Computed values

## monoclinic MoV3O8 [No. 8]
PBE results
ΔEf: -2.21 eV per atom

## trigonal ordered Hf0.2Ti0.8S0.6Se1.4 [No. 156]
PBE+D3(BJ) results
ΔEf: -1.25 eV per atom

## AlGa2PAs2 [Imm2]
PBE results
ΔEf: -0.42 eV per atom

## cubic Y2ZnCu [No. 225]
PBEsol results
ΔEf: -0.24 eV per atom

## orthorhombic Ti2NbMoSi8 [No. 21]
PBEsol results
remark: doubtful: it includes the strain energy of another functional's geometry
ΔEf: -0.63 eV per atom

## MgTiAgTl [F-43m]
PBE results
ΔEf: 0.06 eV per atom

## AlGa5Se3S3, free-standing 2D crystal
PBEsol results
ΔEf: -0.56 eV per atom

## orthorhombic HfTa2Ge6 [No. 21]
r²SCAN+rVV10 results
remark: doubtful: it includes the strain energy of another functional's geometry
ΔEf: -0.31 eV per atom

## monoclinic ordered Ge0.4Si0.6 [No. 12]
PBE results
ΔEf: 0.02 eV per atom

## monoclinic Hf2Ti4C3N3 [No. 8]
PET-OMat-S (machine-learned potential) results
ΔEf: -1.37 eV per atom

## BaSrHfZrO6 [I-4]
MACE-MPA-0 (machine-learned potential) results
ΔEf: -3.45 eV per atom

## 1T-SnSe2 [P-3m1]
LDA results
ΔEf: -0.32 eV per atom
lab value: formation enthalpy = -124.7 kJ/mol, or -0.4308 eV/atom (298 K)

## orthorhombic copper aluminium diselenide [No. 38], free-standing 2D crystal, 1L
rev-vdW-DF2 results
ΔEf: -0.30 eV per atom

## monoclinic Co4PdPtNi8 [No. 10]
PBE results
ΔEf: 0.05 eV per atom

## triclinic ordered Mg0.75Zn0.25Cl2 [No. 1]
r2SCAN results
ΔEf: -1.88 eV per atom

## Sn3SiO8 [C2]
r2SCAN results
ΔEf: -1.99 eV per atom